Computed values

With r²SCAN, we obtain for Cl1 Cu1 In2 Se3 [#8] a theoretical Kane energy at the minimum direct band gap of 1.45 eV.
Calculations on XeF2 [I4/mmm] with BSE on r²SCAN yield a F K-edge linear dichroism of 7.89 Mb and an energy of the first F K-edge peak below the conduction band minimum (BSE) of 4.6 eV.
With r²SCAN, we obtain for Al1 As2 Br1 Rb2 Zn1 [#67] a net magnetization of 0.00 Bohr magnetons per atom.
With PBEsol, we obtain for Rh2 Te1 [#62] a bulk modulus of 182 GPa.
With PBEsol, with HSE06's band energies, we obtain for CdI2-type SnSe2 a percentage of n-type resistivity due to acoustic-phonon scattering, rounded to the nearest 5% of 15 %, an electron transport relaxation time τe of 29 fs, an electron mobility μe along the most favorable axis, from full electron–phonon matrix elements of 190 cm² V⁻¹ s⁻¹, a magnitude of the thermoelectric power α for electron doping of 10¹⁸ cm⁻³ within that model of 450 μV/K, an electron density-of-states effective mass (HSE06) of 1.04 m₀ and a basal-plane electron mobility of 170 cm² V⁻¹ s⁻¹.
With r²SCAN, we obtain for Ca1 Ga2 O4 [#33] a formation energy from the elements of -2.46 eV atom⁻¹.
Calculations on Al10 Co1 Ga2 Sc2 [#123] with PBEsol yield a mean atomic volume of 16.2 Å³/atom.
With strained cells' levels (r²SCAN, without spin-orbit coupling), we obtain for Ba2 Ni3 O9 Sr1 [#167] (temperature: 600, bands: hse06, carriers: electrons, doping: 19) a CBM deformation potential E_def of 0.9 eV.
Calculations on Ba6 S15 Se1 V4 [#160] with r²SCAN yield a net magnetization of 0.00 Bohr magnetons per atom.
In the lab, Si2 W1 (I4/mmm) shows a shear modulus of 204 GPa and a Young's modulus of 467.9 GPa. Calculations on Si2 W1 [#10] with r²SCAN yield a rigidity modulus of 194 GPa and a Young's modulus E of 456 GPa.
With Boltzmann equation in r²SCAN+rVV10, with Zn's mass set to 112.4, we obtain for In1 P1 S1 Zn1 [#160] (temperature: 300, grain: 20, mass of: Zn, mass: 112.4) a wave-like tunneling fraction of the lattice thermal conductivity at 300 K from the Boltzmann transport equation in r2SCAN with the mass of one element altered of 0.47 %, a relative weight of four-phonon processes in the scattering of heat-conducting phonons at 300 K after changing the mass of one atomic species (r2SCAN Boltzmann transport) of 16.1 %, a κ-weighted median phonon MFP at 300 K with mass substitution on one element (Boltzmann transport, r2SCAN meta-GGA) of 156.5 nm, a κL along a at 300 K (BTE, r2SCAN, one element's mass modified) of 11.47 W/mK, a b-axis lattice thermal conductivity at 300 K (BTE, r2SCAN) with the atomic mass of one element changed of 11.47 W/mK and a phonon thermal conductivity in the c direction at 300 K from the BTE with r2SCAN force constants and one element assigned a different mass of 13.92 W/mK.
With HSE06+D3, we obtain for Ca2Bi2TeI2 [R-3m] (remark: without spin-orbit coupling) a theoretical electronic band gap of 0.87 eV.
Calculations on Al2 Pd2 Sr1 [#129] with r²SCAN yield a rigidity modulus of 24 GPa and a Young's modulus E of 66 GPa.
Calculations on Ge3 Se1 Te2 [#62] with r²SCAN+rVV10 yield a formation energy from the elements of -0.07 eV atom⁻¹.
With DD-r²SCANH with spin-orbit coupling, we obtain for In3 O4 P1 [#173] an Eg^dir − Eg (DD-r2SCANH) of 0.97 eV.
With r²SCAN, we obtain for NdLuSc2O6 [Pmc21] a bulk modulus of 176 GPa.